Calculated properties

Formula	System	Method	Remark	Shortest P(adsorbate)-Zr(surface) bond length [Å]
PH3/ZrN(100) adsorption system with a bare substrate	molecularly adsorbed at 0.73 per nm²	vdW-DF2	the program warned about an electronic state	2.89